Computed values

With r2SCAN, with a core hole, we obtain for Ti2H3 in P42/mcm a site-averaged titanium 2p3/2 XPS binding energy calculated with a core hole of 454.07 eV and a ΔEB of Ti 2p3/2 (max − min over sites) of 0.00 eV.